{"formula": "H loss from cyclo[CH2CH2CH2CH2CH2CH2CH2CH]* to the surface, giving cyclo[CH2CH2CH2CH2CH2CH2CHCH]* + H*, on Pt(111)", "xc": "r²SCAN+rVV10//rev-vdW-DF2", "remark": "not checked against measurements", "reaction energy with each species adsorbed separately [eV]": -0.56}
{"formula": "a-InGaO (In:Ga = 3:1)", "case": "O atom (bonded to 3 In and 1 Ga; 2.97 Å from the defect) at interstitial H (charge -1; as a hydroxyl; nearest metals In at 2.4 Å, Ga at 2.6 Å, In at 2.6 Å, In at 2.7 Å and In at 2.8 Å)", "xc": "r²SCAN", "remark": "not checked against measurements; a learned potential made the glass; it may ionize in a larger cell; metals trap two of the electrons, and in HSE06 such forms are almost never as stable as charge +1; without the cell's charged background, about 0.2 eV higher per unit of positive charge; with the core hole its sign may differ", "initial-state ΔBE(O 1s) vs. the O mean in the defect-free film [eV]": -0.17, "defect-induced initial-state shift in the O 1s binding energy of the same atom [eV]": -0.53}
{"formula": "adsorbate-free rutile-type SnO2(110)", "case": "ordered monolayer of the carboxylic acid C12H24O2 (R-COOH → RCOO* + H*, R = undecyl, H* on a surface anion)", "xc": "rev-vdW-DF2", "remark": "not checked against measurements; sensitive to the slab's thickness; a small difference, which magnifies errors; at one density or more, not every molecule is bonded to the surface; at one density or more, protons moved, so the layer isn't quite the equation's product", "ΔE_rxn per additional molecule for a coverage change from 3.11 to 4.66 nm⁻² (exothermic if negative) [eV]": -1.8}
{"formula": "the reaction SiF2* → SiF* + F* on Si/Ti-terminated C54-TiSi2(131) (axes a < b < c)", "xc": "rev-vdW-DF2", "remark": "not checked against measurements", "reaction energy with each species adsorbed separately [eV]": -0.36}
{"formula": "bond-breaking step CH3CH2OH* → CH2CH2OH* + hydrogen adatom on iridium (111) with a preadsorbed CH2CHCH2 density of 2.9 nm⁻²", "case": "cell cross-section 1.03 nm^2", "xc": "rev-vdW-DF2", "remark": "not checked against measurements", "reaction energy with each species adsorbed separately [eV]": -0.10}
{"formula": "aqueous cleavage of the Si-C bond of SiF3-C≡CH (a cluster model of a low-k film, as made or after a plasma) by OH⁻", "case": "explicit solvation by 3 further H2O, 1 mol dm⁻³ etchant, associative mechanism as an alternative to the lowest route found", "xc": "ωB97M-V/C-PCM//B3LYP-D4", "remark": "this method missed its lab check; rough, as a constrained structure stands in for a saddle", "effective activation Gibbs energy at 25 °C (maximum rise above the lowest preceding minimum, reactants included) [kJ/mol]": 83.4}
{"formula": "polar orthorhombic (Pca21) HfO2 with In on 6.25% of the cation sites and compensating vacancies on 1.56% of the O sites", "case": "biaxially strained (+2%) (001) film, single Hf30In2O63 SQS, coherent polarization reversal by exchange of the polar and nonpolar spacer layers", "xc": "r²SCAN+rVV10", "mean anion travel with respect to the cation sublattice [Å]": 0.512, "path-averaged dynamical charge of the anion [e]": -1.86}
{"formula": "m-Hf0.5Zr0.5O2 (001) slab in vacuum (P21/c, 6 cation layers)", "case": "alternating Hf/Zr layers, coverage of 2 HF per 27 Å² surface cell on each side", "xc": "HSE06 on r²SCAN+rVV10 geometries", "remark": "not checked against measurements; sensitive to the arrangement of H", "magnitude of the vacuum-level offset between the two faces [eV]": 0.48, "IE shift vs. bare film (from bulk E_v, avg. of both faces) [eV]": 0.07}
{"formula": "C diffusion in fcc Cu along the Σ3 (112) symmetric tilt grain boundary with tilt axis [1-10]", "xc": "GGA-PBEsol", "remark": "the same calculation in r2SCAN missed its lab check", "energy penalty for substitutional occupancy by C relative to its most stable state there [eV]": 0.99, "ΔE(C_i) relative to the most stable C state there [eV]": 0.00}
{"formula": "bare hexagonal La2O3(0001)", "case": "surface O atom (bonded to 3 La, and to Si of the adsorbate; 0.5 Å above the adsorbate-free surface's top heavy atom) beside reacted SiH2I2 (split into H2ISi (on La and O) and I (on La)), coverage 0.83 per nm²", "xc": "PBEsol ΔSCF on r²SCAN+rVV10 geometries", "remark": "its lab check passed, but had no case like this; the substrate's O line converged slowly; other products may be lower; a little less sure, as it converged slowly", "E_B(O 1s) − E_B(substrate O 1s) [eV]": 2.23}
{"formula": "the reaction Ru(CH2CHCH2)2(cod)* → Ru(cyclo[CCH2CH2CHCHCH2CH2CH])(CH2CHCH2)2* + H* on Ru(0001) precovered with 7.5 CO per nm²", "case": "1.59 nm² cell, cod: 1,5-cyclooctadiene", "xc": "rev-vdW-DF2", "remark": "this method missed its lab check on clean surfaces' barriers; the barrier may be too high, as the path starts above the reactants' lowest state", "reaction barrier measured from the adsorbed reactant [eV]": 1.56}
{"formula": "Si2N2O-on-silicon system with (001) substrate orientation", "case": "O atom (bonded to 2 Si at 1.58 to 1.61 Å with an angle of 147°; 3.0 Å from the defect's centre; 2.6 Å into the amorphous Si2N2O from the interface) at a Si dangling bond (backed by two N and one O) with added F (charge 0; 3.2 Å into the amorphous Si2N2O from the interface) in a stack", "xc": "HSE", "remark": "one small model of the interface", "O IAO charge (ground state) [e]": -0.89}
{"formula": "fluorinated monoclinic HfO2(001), with 7.6 bridging F per nm², after adsorbing 1.9 HF per nm²", "case": "removal of one surface atom as H2O(g), 1.05 nm^2 surface supercell", "xc": "rev-vdW-DF2//r²SCAN+rVV10", "remark": "not checked against measurements; an upper bound; the starting surface has a lower form", "E_removal (easiest site found, any ligands from the surface) [eV]": 1.79}
{"formula": "clean (110) surface of GaAs", "case": "reaction GaCl(g) → GaCl* (adsorption of a growth species), periodic surface cell, 1.35 nm²", "xc": "r²SCAN+rVV10", "remark": "not checked against measurements", "adsorbate binding energy E_b (negative if bound) [eV]": -1.12}
{"formula": "CdS:In (wurtzite, P6₃mc) with In replacing 2.78% of the Cd atoms (5.5×10²⁰ cm⁻³)", "case": "neutral dopant repeated periodically, cell clamped at the dopant-free r2SCAN+rVV10 lattice, SO coupling ignored", "xc": "TASK on r²SCAN geometries", "remark": "not checked against measurements; the mass is rough, as the band is strongly mixed", "band velocity at E_F normalised to the undoped value after correction for band folding by the dopant array": 0.86}
{"formula": "gaseous MgBr(OH)", "case": "name: bromo(hydroxo)magnesium", "xc": "binary-encounter-Bethe (BEB) theory on G0W0 levels//ωB97X-D3(BJ)", "remark": "not checked against measurements", "total electron ionization cross section at 100 eV [Å²]": 8.56, "total electron ionization cross section at 200 eV [Å²]": 6.55, "total electron ionization cross section at 500 eV [Å²]": 3.75, "total electron ionization cross section at 1000 eV [Å²]": 2.25}